formula	case	method	remark	result
a free-standing (-111) film of 5 cation layers cut from monoclinic (P21/c) ZrO2	with 2 × (O replaced by 2 F) on each face per 44 Å² cell	r²SCAN+rVV10	not checked against measurements	cation interlayer distance d_1,2, counted from the higher-vacuum-level face 3.189 Å; cation interlayer distance d_2,3, counted from the higher-vacuum-level face 3.180 Å; cation interlayer distance d_3,4, counted from the higher-vacuum-level face 3.176 Å; cation interlayer distance d_4,5, counted from the higher-vacuum-level face 3.170 Å
slab model of the orthorhombic Pca21 HfO2 (001) surface (free-standing, 4 cation layers)	polar axis ∥ c, adsorbate-free, P+ and P− faces refer to the as-cut slab	r²SCAN+rVV10	not checked against measurements; the film left that phase as it relaxed, and what it became depends on the search	d_1,2 (cation layers numbered from the P+ surface) 2.739 Å; d_2,3 (cation layers numbered from the P+ surface) 2.786 Å; d_3,4 (cation layers numbered from the P+ surface) 2.739 Å
free-standing (100) slab of tetragonal (P42/nmc) Hf0.5Zr0.5O2 with 12 cation layers	hkl relative to a 3.6 Å × 3.6 Å × 5.2 Å cell, alternating Hf and Zr cation planes, unpassivated	r²SCAN+rVV10	not checked against measurements; it may have no barrier to the lower form; only metastable	cation interlayer distance d_1,2, counted from the higher-vacuum-level face 1.486 Å; cation interlayer distance d_2,3, counted from the higher-vacuum-level face 1.982 Å; cation interlayer distance d_3,4, counted from the higher-vacuum-level face 1.711 Å; cation interlayer distance d_4,5, counted from the higher-vacuum-level face 1.864 Å; cation interlayer distance d_5,6, counted from the higher-vacuum-level face 1.709 Å; cation interlayer distance d_6,7, counted from the higher-vacuum-level face 1.918 Å
isolated TiO2(110) slab of 2 cation planes built from the α-PbO2-like Pbcn phase	Miller indices referred to a 4.5 × 5.5 × 4.9 Å cell, clean surface	r²SCAN+rVV10	not checked against measurements	out-of-plane distance between metal-ion layers 1 and 2, numbered from each free surface and averaged over the two 3.457 Å
isolated slab of 8 cation layers cleaved from bulk α-Al2O3 (corundum, R-3c) along the (01-12) plane	indexed with a = 4.8 Å, b = 4.8 Å, c = 13.0 Å, coverage of 1 H2O per 24 Å² on each surface	r²SCAN+rVV10	not checked against measurements	out-of-plane distance between metal-ion layers 1 and 2, numbered from each free surface and averaged over the two 1.423 Å; out-of-plane distance between metal-ion layers 2 and 3, numbered from each free surface and averaged over the two 2.074 Å; out-of-plane distance between metal-ion layers 3 and 4, numbered from each free surface and averaged over the two 1.412 Å; out-of-plane distance between metal-ion layers 4 and 5, numbered from each free surface and averaged over the two 2.058 Å
c-CeO2(100) (fluorite, Fm-3m, free-standing slab, 6 cation layers)	nothing adsorbed on either face	r²SCAN+rVV10	not checked against measurements	out-of-plane distance between metal-ion layers 1 and 2, numbered from each free surface and averaged over the two 2.748 Å; out-of-plane distance between metal-ion layers 2 and 3, numbered from each free surface and averaged over the two 2.724 Å; out-of-plane distance between metal-ion layers 3 and 4, numbered from each free surface and averaged over the two 2.719 Å
unsupported (110) nanosheet of 10 cation layers taken from cubic rock-salt MgO (Fm-3m)	2×2 cell, with 2 × (O replaced by 2 F) on each face per 50 Å² cell	r²SCAN+rVV10	not checked against measurements	out-of-plane distance between metal-ion layers 1 and 2, numbered from each free surface and averaged over the two 1.496 Å; out-of-plane distance between metal-ion layers 2 and 3, numbered from each free surface and averaged over the two 1.473 Å; out-of-plane distance between metal-ion layers 3 and 4, numbered from each free surface and averaged over the two 1.489 Å; out-of-plane distance between metal-ion layers 4 and 5, numbered from each free surface and averaged over the two 1.475 Å; out-of-plane distance between metal-ion layers 5 and 6, numbered from each free surface and averaged over the two 1.486 Å
6-cation-layer free-standing (10-10) slab of hexagonal wurtzite ZnO (P63mc)	cell: 2×1, cell area: 34 Å², H2O uptake: 2 per face per cell	r²SCAN+rVV10	not checked against measurements	out-of-plane distance between metal-ion layers 1 and 2, numbered from each free surface and averaged over the two 2.816 Å; out-of-plane distance between metal-ion layers 2 and 3, numbered from each free surface and averaged over the two 2.802 Å; out-of-plane distance between metal-ion layers 3 and 4, numbered from each free surface and averaged over the two 2.800 Å
a free-standing (-201) film of 6 cation layers cut from β (C2/m) Ga2O3	indexed on a 12.2 × 3.0 × 5.8 Å cell, at +2% biaxial strain, bare	r²SCAN+rVV10	not checked against measurements	out-of-plane distance between metal-ion layers 1 and 2, numbered from each free surface and averaged over the two 1.323 Å; out-of-plane distance between metal-ion layers 2 and 3, numbered from each free surface and averaged over the two 2.995 Å; out-of-plane distance between metal-ion layers 3 and 4, numbered from each free surface and averaged over the two 1.797 Å
unsupported (110) nanosheet of 6 cation layers taken from cubic rock-salt AlN (Fm-3m)	nothing adsorbed on either face	r²SCAN+rVV10	not checked against measurements	out-of-plane distance between metal-ion layers 1 and 2, numbered from each free surface and averaged over the two 1.188 Å; out-of-plane distance between metal-ion layers 2 and 3, numbered from each free surface and averaged over the two 1.579 Å; out-of-plane distance between metal-ion layers 3 and 4, numbered from each free surface and averaged over the two 1.322 Å